Mn2Pd4GaSn (space group R-3m), 119Sn Mössbauer spectrum by DFT-r2SCAN => Sn isomer shift relative to CaSnO3 or SnO2 1.37 mm/s, Sn quadrupole splitting 0.08 mm/s, electric field gradient Vzz at Sn -0.94 ×10²¹ V/m², asymmetry parameter of the electric field gradient at Sn 0.00